Calculated properties

Rb8AuIn11 (R-3c), temperature: 300 / r²SCAN / r2SCAN BTE lattice thermal conductivity along c at 300 K 0.20 W/(m K)
AlNbO3 (C2/m) / r2SCAN, at 300 K with vibrations / V(300 K) from r2SCAN with phonon contributions 11.17 Å³ per atom
Sc2O2Te (P-3m1) / r²SCAN / D<sub>calc</sub> 5.22 g/cm3 / energy relative to the most stable decomposition products 111 meV/atom / energy of cohesion 6.14 eV atom⁻¹
BaLu<sub>2</sub>ZnO<sub>5</sub> (Pnma, #62), temperature: 300 / r²SCAN / r2SCAN BTE lattice thermal conductivity along c at 300 K 4.36 W/(m K)